DFT results

## CaCo2SiGe (space group I4mm, No. 107)
SCAN results
remark: doubtful: it includes the strain energy of another functional's geometry
formation enthalpy: -0.52 eV/atom

## Cr2Ga (space group I4/mmm, No. 139)
PBEsol results
formation enthalpy: -0.06 eV/atom